{"formula": "HoPt8", "sg": "I4/mmm", "xc": "r2SCAN", "remark": "4f moments left out", "magnetic moment [μB/atom]": 0.00}
{"formula": "tetragonal Sr3CoON2", "sg": "P4/mmm", "xc": "r2SCAN", "magnetic moment [μB/atom]": 0.00}
{"formula": "orthorhombic MgZn2Te3", "sg": "Imm2", "xc": "r²SCAN+rVV10", "magnetic moment [μB/atom]": 0.00}
{"formula": "orthorhombic Ba2CdAs2", "sg": "Ibam", "xc": "r²SCAN+rVV10", "magnetic moment [μB/atom]": 0.00}
{"formula": "ScCuSn", "sg": "P63mc", "xc": "r2SCAN", "magnetic moment [μB/atom]": 0.00}
{"formula": "hexagonal Zr5Sn3H", "sg": "P6_3/mcm", "xc": "r2SCAN", "magnetic moment [μB/atom]": 0.00}
{"formula": "rhombohedral K2PbCr2O8", "sg": "R-3m", "xc": "r²SCAN+rVV10", "magnetic moment [μB/atom]": 0.00}
{"formula": "monoclinic LiErO2", "xc": "r2SCAN", "remark": "4f moments left out", "magnetic moment [μB/atom]": 0.00}